Ti3VC2 (P63/mmc), neutral N interstitial, 48-atom cell
functional: r2SCAN+rVV10
remark: doubtful: the cells may differ in a second way, such as a distortion that only some of them made, so their differences needn't come from the stated change
DOS within ~0.4 eV of EF: 0.606 states/eV per atom

Cu2Ni5 (C2/m)
functional: EAM (force field)
bulk modulus B0: 166 GPa

monoclinic ordered Hf₀.₅Ti₀.₅Se₂ (No. 7)
functional: MS0
orientationally averaged effective hole mass (harmonic average): 0.317 mₑ

D022 tantalum trialuminide
functional: vdW-DF3-opt2
DOS within ~0.4 eV of EF: 0.195 states/eV per atom

tetragonal Si₇C₃ (No. 119), neutral carbon vacancy defect (site 2 of 2), 50-site supercell
functional: r2SCAN
average displacement of first-nearest-neighbor atoms away from the defect site: -0.010 Å
max. displacement of host atoms: 0.218 Å

MgCu2SiSTe3 (Cm)
functional: r2SCAN
Hill shear modulus: 24.44 GPa
Young's modulus (Voigt–Reuss–Hill average): 64.24 GPa
Voigt-Reuss-Hill Poisson ratio ν_VRH: 0.314
aggregate compressional wave velocity VP: 4.293 km/s
transverse sound velocity vt of the polycrystalline aggregate: 2.235 km/s
ΘD (elastic): 253.9 K

monoclinic Mn₂GeBr₆ (No. 12), two-dimensional structure, 2-layer-thick film
functional: rVV10
net magnetic moment μ: 1.1 μ_B/atom

tetragonal MnFePtAl₃ (No. 139)
functional: r2SCAN
remark: doubtful
cell volume per atom: 14 Å³ per atom

Ga7P4As2Sb (Cm), neutral Ga vacancy (site 7 of 7), 42-atom cell, from the pure elements
functional: PBEsol
remark: doubtful
E_form: 3.9 eV

trigonal PbRu₂O₆ (No. 162)
functional: PBEsol
elastic stiffness c44: 43.35 GPa
Voigt-Reuss-Hill Poisson ratio ν_VRH: 0.304
aggregate compressional wave velocity VP: 4.666 km/s
transverse sound velocity vt of the polycrystalline aggregate: 2.477 km/s
ΘD (elastic): 348.7 K

rhombohedral Sc₄RhPd₂In (No. 166), neutral antisite palladium on the indium sublattice, 32-site supercell
functional: r2SCAN+rVV10
DOS within ~0.4 eV of EF: 0.586 states/eV per atom

orthorhombic Pd₂B (No. 58), nickel substitutional on palladium, 12.5% Ni substitution
functional: PBEsol
DOS within ~0.4 eV of EF: 0.283 states/eV per atom

orthorhombic PdAg₂ (001) (No. 62), film thickness 9.1 Å
functional: r2SCAN
mean nearest-neighbour distance: 2.752 Å
geometric slab thickness excluding atomic radii: 7.122 Å
shortest interatomic distance: 2.708 Å

tetragonal NbCo₄Al₅ (110) (No. 123), film thickness 8.0 Å
functional: optB86b-vdW
calculated band-gap energy: 0.0 eV

monoclinic ordered Zn₀.₅Cd₀.₅WSe₄ (No. 3)
functional: AM05
remark: doubtful: it includes the strain energy of another functional's geometry
mixing energy relative to ZnWSe₄ and CdWSe₄ in the Pnc2 structure: 4.441 meV atom⁻¹

Al3AsSb2 (P63mc)
functional: PET-MAD-S 1.6 (machine-learned potential)
cell volume per atom: 27 Å³ per atom